First-principles data

When beta-InSe in P63/mmc is calculated with rev-vdW-DF2, the density is 5.43 g/cm³ and the energy above competing phases is -20 meV/atom. As measured, it has a density of 5.55 g/cm³ (hexagonal).

We ran r2SCAN+rVV10 on Ba8Si2Te7 in P2/c and found that its density is 4.75 g/cm³, its energy above competing phases is 48 meV/atom and its cohesive energy is 4.41 eV/atom.

When Cu11MnAs4S13 in I-4 is calculated with r²SCAN, the density is 4.61 g/cm³, the energy above competing phases is 20 meV/atom, the cohesive energy is 3.65 eV/atom and the states at Fermi level is 0.41 per eV per atom.

We ran r²SCAN on LiGeS in R-3m, No. 166 and found that its density is 3.06 g/cm³, its energy above competing phases is 51 meV/atom and its cohesive energy is 3.66 eV/atom.

We ran r2SCAN+rVV10 on VAgK2Se4 in Fddd, No. 70 and found that its density is 4.10 g/cm³, its energy above competing phases is -21 meV/atom and its cohesive energy is 3.58 eV/atom.

When ordered CaHf0.5Ti0.5O3 in R-3, No. 148 is calculated with r²SCAN, the density is 5.21 g/cm³, the energy above competing phases is 55 meV/atom and the cohesive energy is 6.72 eV/atom.

We ran r²SCAN on Au2BaO4 in Pnma, No. 62 and found that its density is 7.89 g/cm³, its energy above competing phases is 139 meV/atom and its cohesive energy is 3.97 eV/atom.

When SbSeCl in P3m1, No. 156 is calculated with r2SCAN+D4, the density is 4.61 g/cm³ and the energy above competing phases is 43 meV/atom.

We ran r²SCAN on InMg2N in P6_3/mmc, No. 194 and found that its density is 4.10 g/cm³, its energy above competing phases is 109 meV/atom, its cohesive energy is 3.16 eV/atom and its states at Fermi level is 0.24 per eV per atom.

When SnZr2 in Pnma, No. 62 (treated as non-magnetic) is calculated with r²SCAN, the density is 7.46 g/cm³, the cohesive energy is 5.39 eV/atom and the states at Fermi level is 0.777 per eV per atom.

We ran r²SCAN on PbCd4Zr5B8 in P-3m1, No. 164 and found that its density is 7.56 g/cm³, its energy above competing phases is 55 meV/atom, its cohesive energy is 5.42 eV/atom and its states at Fermi level is 0.28 per eV per atom.

We ran r²SCAN on Zr7Sn15TaTcO48 in P1 and found that its density is 6.54 g/cm³, its energy above competing phases is 123 meV/atom and its cohesive energy is 5.66 eV/atom.

When Au2Cd2HgMg2I12 in P2_1/m, No. 11 is calculated with r²SCAN, the density is 5.44 g/cm³ and the cohesive energy is 2.13 eV/atom.

When MgHfN2 in R-3m is calculated with r²SCAN, the density is 8.55 g/cm³, the energy above competing phases is 13 meV/atom and the cohesive energy is 6.08 eV/atom.

When Hf6NiPd in Pm-3 is calculated with r²SCAN, the density is 13.32 g/cm³, the energy above competing phases is 193 meV/atom, the cohesive energy is 5.99 eV/atom and the states at Fermi level is 1.08 per eV per atom.

When ReMgN2 in P6_3/mmc, No. 194 is calculated with r²SCAN, the density is 10.18 g/cm³, the cohesive energy is 5.14 eV/atom and the states at Fermi level is 0.66 per eV per atom.

We ran r²SCAN on Hg3Rh8Sc6 in P4/mmm, No. 123 and found that its density is 9.59 g/cm³, its energy above competing phases is 40 meV/atom, its cohesive energy is 4.84 eV/atom and its states at Fermi level is 0.30 per eV per atom.

We ran r²SCAN on SnZnF4 in C2/c, No. 15 and found that its density is 5.40 g/cm³ and its cohesive energy is 3.85 eV/atom.

When FeSrGe2 in P2_1/m, No. 11 is calculated with r²SCAN, the density is 5.73 g/cm³, the energy above competing phases is 116 meV/atom, the cohesive energy is 3.87 eV/atom and the states at Fermi level is 0.38 per eV per atom.

When Ni27CsGe9Te18 in P-6m2, No. 187 is calculated with r2SCAN+rVV10, the density is 6.06 g/cm³, the energy above competing phases is 52 meV/atom, the cohesive energy is 4.15 eV/atom and the states at Fermi level is 0.50 per eV per atom.

We ran r²SCAN on Hf5Sr4N9 in P2_1/m, No. 11 and found that its density is 9.00 g/cm³, its energy above competing phases is 28 meV/atom, its cohesive energy is 6.18 eV/atom and its states at Fermi level is 0.11 per eV per atom.

We ran r²SCAN on HfAl8C7 in R-3m and found that its density is 4.29 g/cm³, its energy above competing phases is 9 meV/atom and its cohesive energy is 5.85 eV/atom.

When RbKHfO4 in P2_1/c, No. 14 is calculated with r²SCAN, the density is 5.10 g/cm³, the energy above competing phases is 40 meV/atom and the cohesive energy is 5.10 eV/atom.

We ran r²SCAN on Sr2C2O in Pnma, No. 62 and found that its density is 3.93 g/cm³, its energy above competing phases is 154 meV/atom and its cohesive energy is 5.46 eV/atom.